DFT results

| Crystal | Case | Method | Remark | Dissociation energy at 0 K [eV] |
|---|---|---|---|---|
| gas-phase dissociation Ir(hfac)(CO)⁻ → Ir(CO)⁻ + hfac | hfac: hexafluoroacetylacetonato | ωB97M-V//ωB97X-D3(BJ) | not checked against measurements | 5.21 |
| gas-phase dissociation SiEt(NMe2)2⁺ → SiEt(NMe2)⁺ + NMe2 | - | ωB97M-V//ωB97X-D3(BJ) | not checked against measurements | 4.65 |
| gas-phase dissociation GeMe(OMe)2⁻ → Ge(OMe)2 + CH3⁻ | - | ωB97M-V//ωB97X-D3(BJ) | not checked against measurements | 2.91 |
| BH⁺ formation via neutral loss of NH3 from BH(NH3)⁺ in the gas phase | - | ωB97M-V//ωB97X-D3(BJ) | not checked against measurements | 4.17 |
| fragmentation of gaseous WCl5⁺ to WCl4⁺ and a neutral Cl atom | - | ωB97M-V//ωB97X-D3(BJ) | not checked against measurements | 2.08 |
| gas-phase release of a singly charged hydrogen cation from HOCH2CH2OH⁺ to form HOCHCH2OH | parent molecule: ethylene glycol | ωB97M-V//ωB97X-D3(BJ) | not checked against measurements | 7.91 |
| formation of the YCl3⁻ product ion from gas-phase YCl3(PH3)⁻ by PH3 loss | - | ωB97M-V//ωB97X-D3(BJ) | not checked against measurements | 0.24 |
| the gas-phase dissociation PCl5⁻ → PCl4 + Cl⁻ | - | ωB97M-V//ωB97X-D3(BJ) | not checked against measurements | 1.60 |
| breakup of the free negative ion TiBr3⁻ into TiBr2 and Br⁻ fragments | - | ωB97M-V//ωB97X-D3(BJ) | not checked against measurements | 2.76 |
| gas-phase dissociation SiHEt⁻ → SiEt⁻ + H | - | ωB97M-V//ωB97X-D3(BJ) | not checked against measurements | 3.17 |
| SiH3⁺ formation via neutral loss of NH2 from SiH3(NH2)⁺ in the gas phase | - | ωB97M-V//ωB97X-D3(BJ) | not checked against measurements | 2.90 |
| the gas-phase dissociation RuCp(SiH3)(CO)⁻ (rearranged) → RuCp(SiH3)⁻ + CO | - | ωB97M-V//ωB97X-D3(BJ) | not checked against measurements; far from the other functionals; a ground state's spin is unsure | 2.82 |
| gas-phase dissociation BH3(py)⁺ → BH2(py)⁺ + H | py: pyridine | ωB97M-V//ωB97X-D3(BJ) | not checked against measurements | 0.57 |
| gas-phase dissociation AlMe2(NMe2)⁻ → AlMe2 + NMe2⁻ | - | ωB97M-V//ωB97X-D3(BJ) | not checked against measurements; the ion is at best metastable | 3.35 |
| the gas-phase dissociation Te(CF3)⁺ → Te⁺ + CF3 | - | ωB97M-V//ωB97X-D3(BJ) | not checked against measurements | 1.93 |
| the gas-phase dissociation Pd(hfac)2⁺ → Pd(hfac)⁺ + hfac | hfac: hexafluoroacetylacetonato | ωB97M-V//ωB97X-D3(BJ) | not checked against measurements | 2.75 |